Calculations on AuCuPd4 (P4/mmm, No. 123) with r2SCAN yield a phonon-limited basal-plane resistivity at room temperature of 7.521 μΩ cm, a c-axis resistivity due to electron-phonon scattering at room temperature of 8.639 μΩ cm, an electron-phonon mass enhancement parameter λ of 0.237 and an electron MFP at room temperature of 15.55 nm. Calculations on AgCuLaY (F-43m, No. 216) with HSE06 yield a density of electronic states g(E) within roughly 0.2 eV on either side of the Fermi level of 0.538 states/eV per atom. Calculations on AlCu2S4Tl (I-42m, No. 121) with PET-OMat-S (machine-learned potential) (remark: without LO-TO splitting) yield a maximum zone-center phonon frequency (no LO-TO splitting) of 432 cm^-1. Calculations on AgAuSn (R-3m, No. 166) with AM05 yield an atomic volume of 21 A^3/atom.